Relaxed structures from a DFT study of these cases:
- a 2-atom Bi cluster on W(110), with half a layer of O in threefold hollows (2×1)
- a single Bi adatom on W(110), with half a layer of O in threefold hollows (2×1)
- a 3-atom Bi cluster on W(110), with half a layer of O in threefold hollows (2×1)
- a 4-atom Bi cluster on W(110), with half a layer of O in threefold hollows (2×1)
- a 5-atom Bi cluster on W(110), with half a layer of O in threefold hollows (2×1)
- a 6-atom Bi cluster on W(110), with half a layer of O in threefold hollows (2×1)

They can include metastable forms and reference structures, such as a clean host or a free molecule. Learned potentials proposed many of the starting structures, and made any amorphous part.

A slab (Bi5O8W64), relaxed in PBEsol with the first 32 atoms held:
77
Lattice="10.9511 0 0 -3.6504 10.3248 0 0 0 26.4" pbc="T T F"
W 0.913 1.291 2
W 3.65 1.291 2
W 6.388 1.291 2
W 9.126 1.291 2
W 0 3.872 2
W 2.738 3.872 2
W 5.476 3.872 2
W 8.213 3.872 2
W -0.913 6.453 2
W 1.825 6.453 2
W 4.563 6.453 2
W 7.301 6.453 2
W -1.825 9.034 2
W 0.913 9.034 2
W 3.65 9.034 2
W 6.388 9.034 2
W 0 0 4.235
W 2.738 0 4.235
W 5.476 0 4.235
W 8.213 0 4.235
W -0.913 2.581 4.235
W 1.825 2.581 4.235
W 4.563 2.581 4.235
W 7.301 2.581 4.235
W -1.825 5.162 4.235
W 0.913 5.162 4.235
W 3.65 5.162 4.235
W 6.388 5.162 4.235
W -2.738 7.744 4.235
W 0 7.744 4.235
W 2.738 7.744 4.235
W 5.476 7.744 4.235
W 9.11 1.297 6.448
W 1.815 6.469 6.445
W 7.29 6.474 6.437
W 0.895 9.043 6.444
W 6.373 9.046 6.441
W 0.891 1.298 6.466
W 3.629 1.3 6.465
W 6.368 1.296 6.47
W -0.002 3.876 6.486
W 2.729 3.886 6.471
W 5.47 3.885 6.487
W 8.207 3.885 6.453
W -0.916 6.463 6.481
W 4.561 6.468 6.475
W -1.845 9.044 6.486
W 3.626 9.042 6.477
W 9.022 5.269 8.646
W 2.648 7.838 8.641
W 8.124 7.824 8.647
W 5.378 0.098 8.679
W 10.851 0.079 8.652
W 1.768 2.536 8.696
W 7.29 2.568 8.661
W 9.916 2.637 8.709
W 4.466 2.665 8.732
W 0.91 5.16 8.673
W 6.386 5.155 8.661
W 3.556 5.255 8.686
W 0.009 7.723 8.682
W 5.479 7.71 8.67
W -0.926 10.295 8.697
W 4.581 10.289 8.689
O 6.892 0.883 9.831
O 6.002 3.55 9.842
O -0.461 6.092 9.841
O -1.412 8.609 9.847
O 4.065 8.594 9.846
O 1.376 0.852 9.889
O 0.426 3.568 9.854
O 5.049 6.107 9.857
Bi 3.021 3.577 11.089
Bi 4.343 0.837 11.309
Bi 8.756 3.514 11.315
Bi 9.765 0.646 11.387
Bi 7.056 1.411 12.636

A slab (Bi6O8W64), relaxed in r2SCAN+rVV10 with the first 32 atoms held:
78
Lattice="10.9511 0 0 -3.6504 10.3248 0 0 0 26.4" pbc="T T F"
W 0.913 1.291 2
W 3.65 1.291 2
W 6.388 1.291 2
W 9.126 1.291 2
W 0 3.872 2
W 2.738 3.872 2
W 5.476 3.872 2
W 8.213 3.872 2
W -0.913 6.453 2
W 1.825 6.453 2
W 4.563 6.453 2
W 7.301 6.453 2
W -1.825 9.034 2
W 0.913 9.034 2
W 3.65 9.034 2
W 6.388 9.034 2
W 0 0 4.235
W 2.738 0 4.235
W 5.476 0 4.235
W 8.213 0 4.235
W -0.913 2.581 4.235
W 1.825 2.581 4.235
W 4.563 2.581 4.235
W 7.301 2.581 4.235
W -1.825 5.162 4.235
W 0.913 5.162 4.235
W 3.65 5.162 4.235
W 6.388 5.162 4.235
W -2.738 7.744 4.235
W 0 7.744 4.235
W 2.738 7.744 4.235
W 5.476 7.744 4.235
W 2.725 3.875 6.432
W 0.902 1.312 6.485
W 3.647 1.298 6.451
W 6.379 1.294 6.484
W 9.114 1.306 6.481
W -0.012 3.888 6.506
W 5.474 3.872 6.468
W 8.205 3.887 6.486
W -0.925 6.465 6.507
W 1.81 6.471 6.451
W 4.554 6.46 6.495
W 7.292 6.461 6.466
W 0.905 9.043 6.457
W 3.64 9.04 6.495
W 6.377 9.037 6.456
W -1.831 9.055 6.466
W 3.538 5.231 8.625
W 5.377 0.075 8.709
W 10.848 0.064 8.692
W 1.841 2.576 8.669
W 7.279 2.551 8.727
W 4.469 2.68 8.669
W 0.935 5.144 8.686
W 6.334 5.108 8.719
W -0.015 7.711 8.703
W 5.517 7.706 8.723
W 2.645 7.852 8.702
W 8.142 7.855 8.672
W -0.946 10.288 8.666
W 4.595 10.277 8.72
W 9.923 2.669 8.769
W 9.037 5.256 8.754
O 1.377 0.942 9.853
O 6.909 0.875 9.882
O 0.556 3.518 9.873
O 5.873 3.506 9.907
O 4.819 6.022 9.863
O -0.377 6.057 9.898
O 4.166 8.582 9.886
O -1.346 8.683 9.9
Bi 7.494 6.474 11.022
Bi 4.021 1.137 11.223
Bi 8.641 3.291 11.331
Bi 1.519 8.688 11.339
Bi 9.885 0.508 11.419
Bi 6.993 0.675 12.498

A slab (Bi6O8W64), relaxed in r2SCAN+rVV10 with the first 32 atoms held:
78
Lattice="10.9511 0 0 -3.6504 10.3248 0 0 0 26.4" pbc="T T F"
W 0.913 1.291 2
W 3.65 1.291 2
W 6.388 1.291 2
W 9.126 1.291 2
W 0 3.872 2
W 2.738 3.872 2
W 5.476 3.872 2
W 8.213 3.872 2
W -0.913 6.453 2
W 1.825 6.453 2
W 4.563 6.453 2
W 7.301 6.453 2
W -1.825 9.034 2
W 0.913 9.034 2
W 3.65 9.034 2
W 6.388 9.034 2
W 0 0 4.235
W 2.738 0 4.235
W 5.476 0 4.235
W 8.213 0 4.235
W -0.913 2.581 4.235
W 1.825 2.581 4.235
W 4.563 2.581 4.235
W 7.301 2.581 4.235
W -1.825 5.162 4.235
W 0.913 5.162 4.235
W 3.65 5.162 4.235
W 6.388 5.162 4.235
W -2.738 7.744 4.235
W 0 7.744 4.235
W 2.738 7.744 4.235
W 5.476 7.744 4.235
W 1.813 6.457 6.435
W 0.906 1.31 6.467
W 3.643 1.3 6.46
W 6.376 1.297 6.5
W 9.115 1.293 6.458
W -0.01 3.893 6.487
W 2.735 3.879 6.455
W 5.467 3.876 6.488
W 8.201 3.887 6.483
W -0.925 6.469 6.509
W 4.562 6.453 6.471
W 7.292 6.468 6.487
W -1.839 9.045 6.511
W 3.641 9.042 6.497
W 6.38 9.042 6.469
W 0.898 9.053 6.453
W 2.628 7.814 8.629
W 5.386 0.106 8.704
W 10.883 0.111 8.676
W 1.793 2.543 8.669
W 7.334 2.533 8.724
W 9.936 2.647 8.692
W 4.466 2.659 8.713
W 6.37 5.131 8.732
W 0.93 5.156 8.672
W 3.558 5.26 8.673
W 0.025 7.724 8.689
W 5.426 7.688 8.72
W -0.925 10.293 8.708
W 4.606 10.287 8.726
W 9.012 5.247 8.77
W 8.127 7.84 8.756
O 6.903 0.837 9.889
O 1.392 0.939 9.904
O 0.464 3.523 9.855
O 5.999 3.457 9.89
O -0.355 6.099 9.876
O 4.964 6.087 9.909
O -1.286 8.637 9.902
O 3.914 8.602 9.865
Bi 6.587 9.052 11.026
Bi 3.097 3.72 11.22
Bi 4.252 0.949 11.336
Bi 7.741 5.867 11.338
Bi 8.976 3.078 11.421
Bi 6.082 3.268 12.483

A slab (Bi6O8W64), relaxed in r2SCAN+rVV10 with the first 32 atoms held:
78
Lattice="10.9511 0 0 -3.6504 10.3248 0 0 0 26.4" pbc="T T F"
W 0.913 1.291 2
W 3.65 1.291 2
W 6.388 1.291 2
W 9.126 1.291 2
W 0 3.872 2
W 2.738 3.872 2
W 5.476 3.872 2
W 8.213 3.872 2
W -0.913 6.453 2
W 1.825 6.453 2
W 4.563 6.453 2
W 7.301 6.453 2
W -1.825 9.034 2
W 0.913 9.034 2
W 3.65 9.034 2
W 6.388 9.034 2
W 0 0 4.235
W 2.738 0 4.235
W 5.476 0 4.235
W 8.213 0 4.235
W -0.913 2.581 4.235
W 1.825 2.581 4.235
W 4.563 2.581 4.235
W 7.301 2.581 4.235
W -1.825 5.162 4.235
W 0.913 5.162 4.235
W 3.65 5.162 4.235
W 6.388 5.162 4.235
W -2.738 7.744 4.235
W 0 7.744 4.235
W 2.738 7.744 4.235
W 5.476 7.744 4.235
W 8.205 3.884 6.446
W 7.291 6.465 6.447
W 0.902 1.298 6.489
W 3.642 1.303 6.481
W 6.374 1.299 6.502
W 9.115 1.295 6.465
W 0.005 3.876 6.489
W 2.73 3.891 6.474
W 5.467 3.887 6.516
W -0.93 6.457 6.488
W 1.814 6.462 6.456
W 4.558 6.478 6.477
W -1.838 9.039 6.489
W 0.899 9.04 6.463
W 3.627 9.049 6.474
W 6.378 9.05 6.464
W 9.039 5.258 8.641
W 10.853 0.077 8.737
W 1.783 2.532 8.707
W 7.317 2.579 8.682
W 4.462 2.68 8.75
W 9.933 2.668 8.685
W 0.923 5.12 8.725
W 6.408 5.143 8.7
W 3.572 5.259 8.694
W 0.036 7.693 8.718
W 5.466 7.707 8.683
W 2.645 7.813 8.666
W 8.121 7.831 8.701
W -0.898 10.315 8.695
W 4.519 10.276 8.704
W 5.355 0.074 8.752
O -1.312 8.623 9.837
O 1.448 0.907 9.886
O 6.834 0.986 9.874
O 0.342 3.499 9.897
O 6.015 3.506 9.887
O -0.514 6.009 9.874
O 5.074 6.086 9.889
O 4.122 8.595 9.889
Bi 2.955 3.849 11.039
Bi 9.418 0.962 11.126
Bi 1.56 8.17 11.433
Bi 7.105 8.567 11.352
Bi 4.402 0.794 11.496
Bi -1.11 9.086 12.703

A slab (Bi6O8W64), relaxed in r2SCAN+rVV10 with the first 32 atoms held:
78
Lattice="10.9511 0 0 -3.6504 10.3248 0 0 0 26.4" pbc="T T F"
W 0.913 1.291 2
W 3.65 1.291 2
W 6.388 1.291 2
W 9.126 1.291 2
W 0 3.872 2
W 2.738 3.872 2
W 5.476 3.872 2
W 8.213 3.872 2
W -0.913 6.453 2
W 1.825 6.453 2
W 4.563 6.453 2
W 7.301 6.453 2
W -1.825 9.034 2
W 0.913 9.034 2
W 3.65 9.034 2
W 6.388 9.034 2
W 0 0 4.235
W 2.738 0 4.235
W 5.476 0 4.235
W 8.213 0 4.235
W -0.913 2.581 4.235
W 1.825 2.581 4.235
W 4.563 2.581 4.235
W 7.301 2.581 4.235
W -1.825 5.162 4.235
W 0.913 5.162 4.235
W 3.65 5.162 4.235
W 6.388 5.162 4.235
W -2.738 7.744 4.235
W 0 7.744 4.235
W 2.738 7.744 4.235
W 5.476 7.744 4.235
W 3.644 1.301 6.448
W 2.724 3.874 6.442
W 1.812 6.471 6.437
W 0.904 9.047 6.441
W 0.893 1.301 6.474
W 6.373 1.299 6.486
W 9.109 1.3 6.482
W -0.017 3.883 6.504
W 5.47 3.868 6.485
W 8.202 3.885 6.499
W -0.923 6.469 6.512
W 4.562 6.454 6.491
W 7.291 6.465 6.48
W 3.637 9.041 6.491
W 6.375 9.037 6.461
W -1.834 9.053 6.47
W 3.529 5.253 8.632
W 2.657 7.831 8.645
W 5.382 0.064 8.67
W 10.862 0.084 8.699
W 7.263 2.545 8.741
W 1.824 2.567 8.667
W 4.446 2.646 8.709
W 6.335 5.122 8.723
W 0.926 5.155 8.672
W 0.019 7.715 8.688
W 5.503 7.724 8.735
W 8.147 7.862 8.69
W -0.892 10.286 8.679
W 4.568 10.289 8.722
W 9.938 2.671 8.785
W 9.03 5.247 8.778
O 1.432 0.895 9.832
O 6.855 0.838 9.899
O 0.54 3.54 9.865
O 5.879 3.51 9.902
O -0.347 6.103 9.891
O 4.847 6.059 9.866
O 4.063 8.608 9.872
O -1.314 8.657 9.887
Bi 7.501 6.477 11.047
Bi 8.575 3.37 11.237
Bi 4.335 0.616 11.439
Bi 9.845 0.594 11.376
Bi 3.26 3.443 11.389
Bi 1.599 1.266 12.675

A slab (Bi6O8W64), relaxed in RPBE with the first 32 atoms held:
78
Lattice="10.9511 0 0 -3.6504 10.3248 0 0 0 26.4" pbc="T T F"
W 0.913 1.291 2
W 3.65 1.291 2
W 6.388 1.291 2
W 9.126 1.291 2
W 0 3.872 2
W 2.738 3.872 2
W 5.476 3.872 2
W 8.213 3.872 2
W -0.913 6.453 2
W 1.825 6.453 2
W 4.563 6.453 2
W 7.301 6.453 2
W -1.825 9.034 2
W 0.913 9.034 2
W 3.65 9.034 2
W 6.388 9.034 2
W 0 0 4.235
W 2.738 0 4.235
W 5.476 0 4.235
W 8.213 0 4.235
W -0.913 2.581 4.235
W 1.825 2.581 4.235
W 4.563 2.581 4.235
W 7.301 2.581 4.235
W -1.825 5.162 4.235
W 0.913 5.162 4.235
W 3.65 5.162 4.235
W 6.388 5.162 4.235
W -2.738 7.744 4.235
W 0 7.744 4.235
W 2.738 7.744 4.235
W 5.476 7.744 4.235
W 0.899 1.309 6.534
W 3.645 1.299 6.497
W 6.379 1.293 6.533
W 9.113 1.306 6.533
W 2.723 3.877 6.477
W 5.473 3.871 6.518
W 8.203 3.886 6.535
W 1.809 6.471 6.493
W 4.553 6.461 6.544
W 7.291 6.463 6.515
W 0.905 9.045 6.504
W 3.639 9.041 6.547
W 6.376 9.039 6.507
W -1.831 9.054 6.515
W -0.016 3.883 6.558
W -0.925 6.463 6.558
W 3.533 5.237 8.707
W -0.957 10.29 8.747
W 5.37 0.083 8.808
W 10.843 0.068 8.791
W 1.831 2.572 8.758
W 7.274 2.554 8.821
W 4.462 2.678 8.754
W 0.926 5.146 8.772
W 6.331 5.114 8.811
W 9.032 5.259 8.847
W -0.019 7.717 8.787
W 5.508 7.712 8.816
W 8.136 7.85 8.765
W 2.641 7.857 8.793
W 4.585 10.284 8.813
W 9.918 2.67 8.87
O 1.393 0.947 9.994
O 6.904 0.881 9.997
O 0.56 3.526 10.004
O 5.868 3.506 10.031
O 4.811 6.011 9.993
O -0.369 6.066 10.026
O 4.159 8.583 10.017
O -1.329 8.69 10.026
Bi 7.505 6.485 11.178
Bi 4.092 1.144 11.441
Bi 8.617 3.256 11.519
Bi 9.885 0.456 11.627
Bi 1.544 8.668 11.562
Bi 7.022 0.616 12.882

A slab (Bi6O8W64), relaxed in PBEsol with the first 32 atoms held:
78
Lattice="10.9511 0 0 -3.6504 10.3248 0 0 0 26.4" pbc="T T F"
W 0.913 1.291 2
W 3.65 1.291 2
W 6.388 1.291 2
W 9.126 1.291 2
W 0 3.872 2
W 2.738 3.872 2
W 5.476 3.872 2
W 8.213 3.872 2
W -0.913 6.453 2
W 1.825 6.453 2
W 4.563 6.453 2
W 7.301 6.453 2
W -1.825 9.034 2
W 0.913 9.034 2
W 3.65 9.034 2
W 6.388 9.034 2
W 0 0 4.235
W 2.738 0 4.235
W 5.476 0 4.235
W 8.213 0 4.235
W -0.913 2.581 4.235
W 1.825 2.581 4.235
W 4.563 2.581 4.235
W 7.301 2.581 4.235
W -1.825 5.162 4.235
W 0.913 5.162 4.235
W 3.65 5.162 4.235
W 6.388 5.162 4.235
W -2.738 7.744 4.235
W 0 7.744 4.235
W 2.738 7.744 4.235
W 5.476 7.744 4.235
W 3.646 1.299 6.445
W 2.725 3.879 6.426
W 1.808 6.472 6.443
W 6.374 9.037 6.447
W 0.902 1.311 6.473
W 6.378 1.294 6.473
W 9.111 1.307 6.474
W -0.014 3.887 6.495
W 5.473 3.872 6.455
W 8.204 3.888 6.476
W -0.928 6.463 6.496
W 4.552 6.461 6.485
W 7.292 6.462 6.458
W 0.902 9.043 6.45
W 3.639 9.042 6.484
W -1.833 9.053 6.452
W 1.834 2.578 8.65
W 3.537 5.242 8.611
W 5.381 0.081 8.69
W 10.852 0.074 8.665
W 7.271 2.556 8.707
W 4.468 2.686 8.653
W 9.932 2.674 8.746
W 0.926 5.146 8.665
W 6.329 5.11 8.694
W 9.044 5.263 8.734
W -0.02 7.714 8.688
W 5.511 7.71 8.706
W 2.654 7.854 8.68
W 8.147 7.865 8.65
W -0.953 10.289 8.651
W 4.585 10.28 8.708
O 1.374 0.942 9.837
O 4.84 6.024 9.844
O 6.902 0.884 9.881
O 0.558 3.52 9.856
O 5.875 3.51 9.889
O -0.375 6.061 9.883
O 4.168 8.587 9.875
O -1.35 8.679 9.886
Bi 7.496 6.47 10.992
Bi 3.984 1.139 11.16
Bi 8.623 3.33 11.273
Bi 1.505 8.682 11.268
Bi 9.863 0.533 11.35
Bi 6.96 0.706 12.391

A slab (Bi6O8W64), relaxed in RPBE with the first 32 atoms held:
78
Lattice="10.9511 0 0 -3.6504 10.3248 0 0 0 26.4" pbc="T T F"
W 0.913 1.291 2
W 3.65 1.291 2
W 6.388 1.291 2
W 9.126 1.291 2
W 0 3.872 2
W 2.738 3.872 2
W 5.476 3.872 2
W 8.213 3.872 2
W -0.913 6.453 2
W 1.825 6.453 2
W 4.563 6.453 2
W 7.301 6.453 2
W -1.825 9.034 2
W 0.913 9.034 2
W 3.65 9.034 2
W 6.388 9.034 2
W 0 0 4.235
W 2.738 0 4.235
W 5.476 0 4.235
W 8.213 0 4.235
W -0.913 2.581 4.235
W 1.825 2.581 4.235
W 4.563 2.581 4.235
W 7.301 2.581 4.235
W -1.825 5.162 4.235
W 0.913 5.162 4.235
W 3.65 5.162 4.235
W 6.388 5.162 4.235
W -2.738 7.744 4.235
W 0 7.744 4.235
W 2.738 7.744 4.235
W 5.476 7.744 4.235
W 0.904 1.293 6.54
W 3.639 1.302 6.529
W 9.115 1.295 6.509
W 0.005 3.872 6.537
W 2.728 3.89 6.52
W 8.202 3.883 6.486
W -0.929 6.457 6.535
W 1.811 6.462 6.503
W 4.557 6.477 6.523
W 7.288 6.466 6.49
W -1.838 9.038 6.538
W 0.897 9.04 6.513
W 3.629 9.048 6.522
W 6.378 9.052 6.51
W 6.372 1.294 6.551
W 5.465 3.883 6.56
W 9.033 5.258 8.718
W 5.352 0.081 8.844
W 10.847 0.077 8.835
W 1.782 2.538 8.798
W 7.307 2.582 8.764
W 4.464 2.684 8.84
W 9.927 2.666 8.766
W 0.911 5.122 8.814
W 6.398 5.152 8.781
W 3.566 5.26 8.78
W 0.026 7.702 8.81
W 5.454 7.715 8.768
W 2.64 7.816 8.755
W 8.117 7.835 8.79
W -0.904 10.319 8.792
W 4.519 10.286 8.797
O 1.449 0.915 10.019
O 6.839 0.988 10.007
O 0.337 3.491 10.022
O 6.022 3.518 10.011
O -0.527 6.004 9.995
O 5.083 6.096 10.015
O -1.322 8.624 9.969
O 4.109 8.598 10.014
Bi 2.969 3.87 11.186
Bi 9.438 0.933 11.302
Bi 1.542 8.089 11.642
Bi 7.124 8.515 11.56
Bi 4.405 0.74 11.713
Bi -1.096 9.028 13.027

A slab (Bi6O8W64), relaxed in PBEsol with the first 32 atoms held:
78
Lattice="10.9511 0 0 -3.6504 10.3248 0 0 0 26.4" pbc="T T F"
W 0.913 1.291 2
W 3.65 1.291 2
W 6.388 1.291 2
W 9.126 1.291 2
W 0 3.872 2
W 2.738 3.872 2
W 5.476 3.872 2
W 8.213 3.872 2
W -0.913 6.453 2
W 1.825 6.453 2
W 4.563 6.453 2
W 7.301 6.453 2
W -1.825 9.034 2
W 0.913 9.034 2
W 3.65 9.034 2
W 6.388 9.034 2
W 0 0 4.235
W 2.738 0 4.235
W 5.476 0 4.235
W 8.213 0 4.235
W -0.913 2.581 4.235
W 1.825 2.581 4.235
W 4.563 2.581 4.235
W 7.301 2.581 4.235
W -1.825 5.162 4.235
W 0.913 5.162 4.235
W 3.65 5.162 4.235
W 6.388 5.162 4.235
W -2.738 7.744 4.235
W 0 7.744 4.235
W 2.738 7.744 4.235
W 5.476 7.744 4.235
W 8.205 3.885 6.436
W 1.813 6.462 6.447
W 7.289 6.465 6.436
W 0.902 1.296 6.472
W 3.639 1.304 6.472
W 6.373 1.298 6.488
W 9.115 1.296 6.455
W 0.005 3.876 6.475
W 2.731 3.892 6.463
W 5.467 3.886 6.5
W -0.93 6.457 6.474
W 4.558 6.478 6.464
W -1.838 9.039 6.474
W 0.898 9.04 6.453
W 3.627 9.047 6.459
W 6.377 9.05 6.454
W 9.041 5.264 8.62
W 2.655 7.819 8.646
W 5.36 0.077 8.725
W 10.862 0.086 8.71
W 1.776 2.538 8.68
W 7.31 2.58 8.659
W 4.471 2.686 8.725
W 9.933 2.674 8.664
W 0.916 5.125 8.7
W 6.401 5.145 8.675
W 3.579 5.267 8.67
W 0.029 7.698 8.694
W 5.462 7.71 8.666
W 8.129 7.834 8.675
W -0.905 10.318 8.677
W 4.514 10.279 8.679
O -1.315 8.62 9.824
O 1.443 0.916 9.867
O 6.838 0.982 9.856
O 0.353 3.501 9.875
O 6.018 3.509 9.865
O -0.505 6.01 9.853
O 5.08 6.084 9.871
O 4.125 8.602 9.874
Bi 2.961 3.837 11.005
Bi 9.409 0.991 11.079
Bi 7.082 8.592 11.289
Bi 4.365 0.823 11.422
Bi 1.539 8.188 11.365
Bi -1.129 9.104 12.627
